First-principles data

compound, method, O adsorption energy from 1/2 to 1 ML [eV]
O adsorbed on monolayer Ru on Ir(111), "BEEF-vdW (Quantum ESPRESSO, free layers: 2, k points: 12, layers: 4)", -1.65
chemisorbed O on 1 ML Al/Mo(110) strained by -2.8%, "HSE06 (VASP, free layers: 2, layers: 4)", -4.79